Simulation summary

1. β-NaS (P63/mmc), at 4 GPa: optB88-vdW calculated band gap 1.2 eV